First-principles data

compound, space group, method, remark, highest zone-center phonon [cm⁻¹]
CuGeS3Y, P21/m, PET-MAD-S 1.6 (machine-learned potential), without LO-TO splitting, 310
Co4Nb5W, P4/mmm, PBEsol, without LO-TO splitting, 256
Ag2Cl6InNa, R3, r2SCAN, without LO-TO splitting, 274
NaBiS2, R3m, PET-OMat-S (machine-learned potential), without LO-TO splitting, 248